DFT results

With r²SCAN, we obtain for Ag replacing Ir (6-fold site) in La₃Ir₇Pd₂ (space group C2/m, monoclinic) (1 in 21) a density of states within about 0.4 eV of the Fermi energy of 0.689 states/eV per atom.